Σ5(210)[001] STGB in fcc Ir / PBEsol + Landauer transport (remark: the same calculation in r2SCAN missed its lab check) / RA 0.450 fΩ m² / average probability of electron reflection 48.2 % / Landauer conductance divided by cross-sectional area 1.070 ×10¹⁵ S/m²
the gas-phase ion-pair formation e⁻ + WCp → W⁺ + Cp⁻ + e⁻ / CCSD(T)//ωB97X-D3(BJ) (remark: not checked against measurements; some of this molecule's thresholds have a large triples correction; a ground state's spin is unsure; a structure keeps a stray imaginary mode) / 0 K thermochemical threshold energy 9.26 eV
SiH2OC(CH3)(CHC(CH3)(O)) adsorbed on Sc/Si-terminated ScSi(010) (axes c < a < b) / r²SCAN+rVV10//rev-vdW-DF2 (remark: the same calculation in rev-vdW-DF2 missed its lab check; the program warned about an electronic state) / formation energy with CH$_4$(g), H$_2$O(g), SiH$_4$(g) and H$_2$(g) as reference species 2.51 eV
CH3OH adsorbed on Rh(111) precovered with 1.9 acac per nm², 1.57 nm² cell, acac: acetylacetonate / r²SCAN+rVV10//rev-vdW-DF2 (remark: the same calculation in rev-vdW-DF2 missed its lab check on clean surfaces; the slab's lower magnetic state isn't used) / adsorption energy (negative values indicate binding) -1.14 eV
Ru at the Σ3 (110) twist grain boundary in bcc Mo, one solute atom per 0.84 nm² / DFT (PBEsol) (remark: the same calculation in r2SCAN missed its lab check) / impurity segregation energy from substitutional solution in bulk molybdenum, energetically most favourable site (negative if bound) -0.40 eV
one Sb atom on free-standing monolayer 1T-PtS2 with one S vacancy in the upper face, where it lands from above, in a periodic sheet of 47 atoms / HSE06+rVV10 on r²SCAN+rVV10 geometries / highest occupied level relative to vacuum on the atom side -6.36 eV / ε$_{LUMO}$ relative to E$_{vac}$ on the atom's side -5.78 eV
amorphous phase of CaMgSi$_2$O$_6$, reaction Si-O + H2O → Si-OH + H-O of one molecule with one Si-O bond, at one 1.62 Å bond picked as typical, with the attacked Si bonded to 4 O, and the leaving O to 1 Si and 2 Ca at angles of 94° and 108° to the bond, at the transition state / r²SCAN+rVV10 (remark: a learned potential made the glass; other bonds change too; the highest of 2 saddles; a higher saddle may lie on the way) / wavenumber of the imaginary mode with the remaining glass immobilised 767 cm^-1 / leaving-group distance d(Si–O_lg) at the attacked Si 1.70 Å / interatomic distance from the attacked Si center to the O of the reacting molecule 2.24 Å / distance of the transferred hydrogen atom from the molecule's oxygen atom 1.37 Å / distance d(O–H) between the leaving and transferred atoms 1.12 Å
Si–O bond cleavage in the borosilicate glass cluster model SiF$_3$–OB(OH)$_3$⁻ by aqueous HF$_2$⁻, explicit solvation by 3 further H2O, 1 mol dm⁻³ etchant, by an associative mechanism / r²SCAN-D4/SMD//B3LYP-D4 (remark: this method missed its lab check; the change with temperature is unreliable; continuum solvation is poor at so high a charge) / log10(k$_{Eyring}$/s⁻¹) per bond at 80 °C with 1 mol/L etchant 7.9
germanium, P–N complex (P$_{\mathrm{Ge}}$–N$_{\mathrm{Ge}}$), at the measured lattice, charge 0, atom: N with 3 Ge at 1.94 Å, part of the defect / PBEsol ΔSCF on r²SCAN geometries (remark: such values missed their lab check; one k-point can split like atoms by about 0.3 eV; less sure, as charge may have moved towards the hole) / N 1s core-level binding energy shift relative to substitutional N on the Ge site in charge state -1 0.27 eV
RhSb (Pnma), at the r2SCAN equilibrium geometry, lattice constants ordered b < a < c / LAK / (ρ₀λ)_a, constant mean free path 20.9 ×10⁻¹⁶ Ω m² / ρλ along the b axis at constant λ 19.2 ×10⁻¹⁶ Ω m² / ρλ along the c axis at constant λ 21.1 ×10⁻¹⁶ Ω m² / resistivity-mean free path product ρλ in the constant-λ approximation (from the orientationally averaged conductivity) 20.4 ×10⁻¹⁶ Ω m²
α-germanium(II) selenide (Pnma), S-for-Se substitution (S$_{\mathrm{Se}}$) / DD-RSH-CAM / stable dopant charge state q (the only one) 0.00 e
splitting of chemisorbed CH$_3$C(CH$_2$)NH into adsorbed CH$_3$C(CH$_2$)N and a hydrogen adatom on Si-terminated NiSi$_2$(111) / harmonic transition-state theory on rev-vdW-DF2 (remark: this method missed its lab check on barriers) / log10 of the forward rate constant in s⁻¹ at 200 °C 1.3 / log10 of the forward rate constant in s⁻¹ at 300 °C 3.3 / log10 of the forward rate constant in s⁻¹ at 400 °C 4.7 / base-10 logarithm of the per-site reverse rate constant in s⁻¹ at 300 °C and unit coverages 4.0